| formula | symmetry | system | functional | result |
|---|---|---|---|---|
| WMoS2Te2 | - | sheet | HSE06@PBE | calculated Eg (direct) 1.683 eV |
| AlGa3In2N6 | P31m, no. 157 | under uniaxial strain of +3% in the [1-100] direction | PW91 | harmonic mean of the directional hole effective masses 0.376 m_0 |